Simulation summary

With PET-OMat-S (machine-learned potential), we obtain for CaFeN$_2$Pb [C2/m] an E$_f$ of -0.25 eV atom⁻¹.
Calculations on BeMg3S2Se2 [R3m] (-2.25% biaxial strain in the (10-10) plane) with PET-OMAD-S (machine-learned potential) yield an E$_{strained}$ − E$_{unstrained}$ of 5.856 meV atom⁻¹ and a mean biaxial stress (tension positive) of -1.845 GPa.
With r2SCAN meta-GGA, we obtain for GeNTi$_2$ [P6$_3$/mmc] a mean atomic volume of 12.8 Å³ per atom.
With DFT (PBEsol), we obtain for Au$_5$Mn [Pmmn] (+1.2% biaxial strain in the (100) plane) a lattice parameter a of 3.808 angstrom, a length of lattice vector b of 8.872 angstrom, a c of 5.913 angstrom, a density of 17.29 g cm⁻³, a mean nearest-neighbor separation of 2.797 angstrom and a minimum first-shell coordination distance d$_{min}$ of Mn of 2.790 angstrom.
With SevenNet-l3i5 (machine-learned potential), we obtain for BiCdIn$_3$ [P2$_1$/m] (remark: doubtful: it relaxed to a cell whose proportions differ from the given one's by over 8%) a mean atomic volume of 28.6 Å³ per atom.
Calculations on Ti3Fe4Sn [P4/mmm] with mBEEF yield a calculated electronic band gap of 0.00 eV.
With HSE12s, we obtain for D019 GaMn$_3$ a calculated electronic band gap of 0.00 eV. In experiments on GaMn3 (tetragonal DO22, I4/mmm), the band gap is 0 eV (a metal, no gap).
Calculations on C$_{30}$H$_{32}$N$_2$O$_2$ [P$\bar{1}$] (at 4 GPa) with HSE06+D3(BJ) (remark: doubtful: the cell isn't fully relaxed; without LO-TO splitting) yield a highest phonon wavenumber at q = 0 (without LO–TO splitting) of 3248 cm^-1.
With HSEsol, we obtain for an isolated sheet of ordered AgBr$_{0.5}$I$_{0.5}$ a calculated smallest direct gap of 2.772 eV.
Calculations on F$_2$O$_2$PtSr$_2$ [I4/mmm] with r2SCAN meta-GGA yield a density of 6.894 g cm⁻³, a mean nearest-neighbor separation of 2.293 angstrom, a lattice parameter a of 4.068 angstrom, a c of 12.82 angstrom and an avg. NN distance at the Sr site (8 neighbors) of 2.593 angstrom.
With PET-MAD-S 1.6+D3(BJ) (machine-learned potential), we obtain for lithium oxide (Li$_2$O) [Pnma] (-1.5% uniaxial strain along [001]) an E$_{strained}$ − E$_{unstrained}$ of 0.826 meV atom⁻¹ and an axial stress under uniaxial loading (tensile positive) of -2.485 GPa.
Calculations on CoGaO$_6$Sr [P$\bar{3}$1c] with r2SCAN meta-GGA (remark: doubtful: two programs disagree under PBEsol) yield an average DOS within approximately ±0.4 eV of the Fermi level of 0.524 states/eV per atom and a spin polarization near E$_F$ of -99.79 %.